DFT results

According to PBEsol, Heusler TiCo2Al (biaxial ε∥ = +3.6%, (001) plane) has a frequency of the lowest Γ-point optical mode (negative values denote imaginary frequencies) of 195.2 cm^-1.
According to r2SCAN, MnPd5 in P-62m (+4.5% shear strain between [1-100] and [11-20]) (remark: not the ground state) has a magnetization M of 0.94 μ_B/atom.
According to EV93, ScNiAs in F-43m has a harmonic average of the effective mass of holes over crystal directions of 0.296 m₀.
At the HSE06+D3(BJ) level, Sb2Se2Te in R3m (-0.5% axial strain in the [0001] direction) shows a calculated direct gap Eg,dir of 0.420 eV.
At the r2SCAN level, Zn4Se3Te in Cm shows a cell volume per atom of 24.2 Å3/atom.
At the PET-OMat-S (machine-learned potential) level, Cu3N in Pm-3m (biaxial ε∥ = +0.75%, (001) plane) shows a total energy per atom referenced to zero strain of 1.308 meV per atom and a mean in-plane stress σ∥ (positive = tensile) of 2.017 GPa.
According to HSE06, InB4N5 in I-4m2 has a cell volume per atom of 7.3 Å3/atom.
According to PBEsol, CsLiS in P4/nmm has an elastic stiffness c33 of 26.50 GPa, an elastic stiffness c44 of 14.82 GPa, a ν_VRH of 0.225, a longitudinal sound speed in the polycrystalline material of 3.355 km s⁻¹, a transverse acoustic velocity vT in polycrystalline form of 1.998 km s⁻¹ and a Debye temperature from elastic constants of 225.0 K.
According to LDA, Zr5Ta in P-62m has a density of states within about 0.2 eV of the Fermi energy of 1.344 states/eV per atom.
According to r2SCAN, AgSb in Amm2 has an E_f of 0.23 eV/atom.
According to r2SCAN+rVV10, Mn4CN in Fdd2 has a magnetization M of 1.73 μ_B/atom.
At the HSE06 level, Ag2InAlTe2Se2 in P1 shows an E_f of -0.55 eV/atom.
According to r2SCAN, Sc3SbTe2 in Immm has an E_f of -1.27 eV/atom.
According to DD-RSH-CAM, RhAl3S6 in R-3 has a calculated direct gap Eg,dir of 2.360 eV.
At the PBEsol level, LaCuTe in P4/nmm (on the lattice of LaAuTe) shows a density of states within about 0.2 eV of the Fermi energy of 0.183 states/eV per atom.
According to HSE06, A15 Mo3Sn in Pm-3n (+0.8% biaxial strain in the (110) plane) has a density of states within about 0.2 eV of the Fermi energy of 0.485 states/eV per atom, a total energy per atom referenced to zero strain of 2.650 meV per atom and a mean in-plane stress σ∥ (positive = tensile) of 3.275 GPa.
According to PET-OMAD-S (machine-learned potential), Cd5ZnSSe5 in R3 (biaxial ε∥ = -0.5%, (0001) plane) (remark: without LO-TO splitting) has a highest-frequency Γ mode without LO–TO splitting of 274 cm^-1.
At the PET-OMat-S (machine-learned potential) level, InGa5NPSb4 in Pmm2 shows a Hill-averaged shear modulus GH of 31.83 GPa, an E_Hill of 79.80 GPa, a maximum zone-centre phonon frequency ω_max of the modelled cell of 531.4 cm^-1, a ν_VRH of 0.254, a longitudinal sound speed in the polycrystalline material of 4.222 km s⁻¹ and a transverse acoustic velocity vT in polycrystalline form of 2.426 km s⁻¹.
According to r2SCAN, KGe2H3O5 in P1 has a cell volume per atom of 14.8 Å3/atom.
At the PBEsol level, IrGe2 in I4/mcm shows a density of states within about 0.2 eV of the Fermi energy of 0.353 states/eV per atom, a Hill-averaged shear modulus GH of 63.16 GPa, an E_Hill of 169.1 GPa, a relative energy vs. the Fm-3m polymorph of 44.01 meV per atom, a ν_VRH of 0.339 and a longitudinal sound speed in the polycrystalline material of 4.670 km s⁻¹.
According to HSE06, Cu2In in Cmcm (biaxial ε∥ = +1%, (001) plane) (remark: without LO-TO splitting) has a highest-frequency Γ mode without LO–TO splitting of 206 cm^-1.
According to PBEsol, TiRu3Al2 in Cmmm has a density of states within about 0.2 eV of the Fermi energy of 0.736 states/eV per atom, a Hill-averaged shear modulus GH of 107.2 GPa, an E_Hill of 277.6 GPa, a direction-averaged Drude plasma frequency of 5.211 eV, a ρ × λ (directional average) of 9.177 10⁻¹⁶ Ω m² and a ν_VRH of 0.294.
According to PBEsol, LiIn2SbTe2 in I-4m2 ((110) in-plane biaxial strain of +1.5%, no out-of-plane cell relaxation) has a frequency of the lowest Γ-point optical mode (negative values denote imaginary frequencies) of 37.18 cm^-1.
According to r2SCAN+D3(BJ), HfSeS4 in P-1 has a volumetric mass density of 4.864 g/cm^3, an average distance from each atom to its closest neighbor of 2.511 Å and an average nearest-neighbor distance around Se (CN = 6) of 2.512 Å.
At the r2SCAN level, Ti3Ni3GeSi2 in P-62m (remark: doubtful) shows an electron-phonon resistivity at 300 K of 121.7 micro-ohm cm.
At the HSE06 level, Ag2AsS3 in Imm2 (remark: doubtful: it relaxed to a cell whose proportions differ from the given one's by over 8%) shows a frequency of the lowest Γ-point optical mode (negative values denote imaginary frequencies) of 40.92 cm^-1.
At the r2SCAN level, cubic antiperovskite Sr3SnO shows a frequency of the lowest Γ-point optical mode (negative values denote imaginary frequencies) of 82.25 cm^-1.
According to HSE06, Mg4SeTe3 in R3m (biaxial ε∥ = -0.8%, (0001) plane) has a calculated VBM–CBM gap of 2.80 eV.
According to mBEEF, K2NaInI4 in P2/m has a cell volume per atom of 42.8 Å3/atom.
According to r2SCAN, CsKScBiTe4 in P2/m has a volumetric mass density of 5.241 g/cm^3, an average distance from each atom to its closest neighbor of 3.174 Å, an a-axis length of 7.828 Å, a b-axis length of 4.448 Å, a lattice parameter c of 8.887 Å and an interaxial angle β in the conventional cell of 106.5 °.
According to r2SCAN, MgZr3Pt2AuAl2 in Amm2 has an E_f of -0.88 eV/atom.
At the LDA level, Cu2In2Sb in P-3m1 shows a density of states within about 0.2 eV of the Fermi energy of 0.421 states/eV per atom.